Simulation summary

Task: estimate the r2SCAN result for W3Mo2 in Fmmm (-0.75% uniaxial strain along [001]).
Answer: volume 15.8 Å³ per atom

Q: What does HSE06 give for BeMg$_2$SeTe$_2$ in Imm2 (-2.4% (010) biaxial strain)?
A: The theoretical band gap is 2.23 eV.

Task: estimate the r2SCAN result for Ag$_5$Cu$_2$Au in Pm.
Answer: density of states within about 0.4 eV of the Fermi level 0.258 states/eV per atom and energy relative to the Pmm2 order 18.66 meV/atom

Task: estimate the MGGAC result for Hf3Si5C8 in P3m1.
Answer: electron effective mass 1.06 electron masses

Task: estimate the HSE12+SOC result for krypton (Kr) in Fm$\bar{3}$m.
Answer: onset of strong absorption (10 per μm) 9.341 eV, reflectance at 589 nm 3.075 %, refractive index at 589 nm 1.425, extinction coefficient at 589 nm 0.000, refractive index at 193 nm 1.514 and extinction coefficient at 193 nm 0.000
When Kr (solid, Fm-3m) is measured, the refractive index is 1.367 (at 589 nm, 67 K).

Task: estimate the PBEsol result for MoPd$_5$Si$_4$ in P4/mmm.
Answer: lowest optical phonon at the zone centre (negative if imaginary) 37.93 cm⁻¹

Q: What does PBEsol give for CrCo$_3$S$_4$ in P$\bar{4}$3m (+2% (001) biaxial strain, out-of-plane dimension fixed)?
A: The energy relative to the unstrained cell is 6.773 meV/atom and the mean in-plane stress, positive in tension is 3.401 GPa.

Task: estimate the HSEsol result for Cu$_3$AsSe$_4$ in P$\bar{4}$3m.
Answer: density of states within about 0.2 eV of the Fermi level 0.173 states/eV per atom

Task: estimate the MACE-MPA-0 (machine-learned potential) result for UPtCu$_4$ in F$\bar{4}$3m.
Answer: lowest optical phonon at the zone centre (negative if imaginary) 85.36 cm⁻¹

Q: What does LAK give for Ti$_3$Ru$_2$Cu in P$\bar{3}$m1?
A: The theoretical band gap is 0.00 eV.

Task: estimate the r2SCAN result for Mn$_2$CoPb in F$\bar{4}$3m (with the lattice vectors of Mn$_2$CoGe).
Answer: mean distance to the nearest neighbour 2.578 Å and mean distance from the Pb site to its 8 nearest neighbours 2.578 Å

Q: What does HSE06 give for ScCoGa$_5$ in P4/mmm?
A: The density of states within about 0.2 eV of the Fermi level is 0.236 states/eV per atom.

Q: What does LDA give for SnTiBr$_6$ in Fm$\bar{3}$m?
A: The volume is 37.9 Å³ per atom.

Q: What does MACE-MPA-0+D3(BJ) (machine-learned potential) give for RbKCdO$_2$ in I4mm (+1.5% (001) biaxial strain)?
A: The volume is 23.9 Å³ per atom.

Task: estimate the vdW-DF2 result for Pb$_3$Be$_2$S$_5$ in I4/mmm (remark: doubtful: it includes the strain energy of another functional's geometry).
Answer: formation energy -0.56 eV per atom

Task: estimate the HSE06 result for Cr$_2$PdS$_6$ in P$\bar{3}$1m (under an applied pressure of 2 GPa).
Answer: theoretical band gap 0.00 eV

Q: What does rev-vdW-DF2 give for ordered WSTe$_{0.75}$Se$_{0.25}$ in Cm (uniaxial strain ε = -0.8% along [010])?
A: The volume is 20.8 Å³ per atom.

Q: What does DD-RSH-CAM give for B$_2$PAs in I$\bar{4}$2d (uniaxial strain ε = +0.8% along [001])?
A: The theoretical band gap is 1.87 eV.

Q: What does PBEsol+DMFT give for Mo$_2$Co$_3$ in R$\bar{3}$m?
A: The theoretical band gap is 0.00 eV.

Task: estimate the HSE12 result for HfTi$_2$Cr$_2$N$_5$ in R3m (+2.4% (0001) biaxial strain).
Answer: theoretical band gap 0.00 eV

Q: What does MACE-MPA-0+D3(BJ) (machine-learned potential) give for MgVF$_6$ in C2/m (+1% (100) biaxial strain)?
A: The energy relative to the unstrained cell is 0.813 meV/atom and the mean in-plane stress, positive in tension is 0.899 GPa.

Task: estimate the PBEsol result for strontium orthovanadate (Sr$_3$V$_2$O$_8$) in C2 (+1.6% (001) biaxial strain).
Answer: theoretical smallest direct gap 3.751 eV
Experimentally, unstrained Sr3V2O8 (rhombohedral, R-3m) has an optical gap of 3.85 eV (fundamental absorption boundary, optical absorption).

Task: estimate the r²SCAN+rVV10 result for ordered GaTe$_{0.5}$Se$_{0.5}$ in P3m1.
Answer: volume 27.4 Å³ per atom

Task: estimate the r²SCANh result for Ag$_3$P$_{11}$ in Cm (+2% (100) biaxial strain).
Answer: onset of strong absorption (10 per μm) 2.413 eV, reflectance at 589 nm 33.54 %, refractive index at 589 nm 3.749, extinction coefficient at 589 nm 0.101, refractive index at 193 nm 1.936 and extinction coefficient at 193 nm 2.244